anatase TiO₂, Ge substitutional on Ti (Ge_Ti), net magnetization 1 μB (q = +1), 0 μB (q = 0) by DD-r²SCAN -> configuration coordinate displacement ΔQ for the +1/0 transition 2.40 amu^½ Å, maximum displacement of any atom between the q = +1 and q = 0 geometries 0.20 Å